| formula | space group | theory | remark | energy of mixing from PbO and BaO in the P4/nmm structure [meV/atom] |
|---|---|---|---|---|
| tetragonal Ba5Pb3O8 | #107 | r2SCAN | doubtful: it includes the strain energy of another functional's geometry | -4.588 |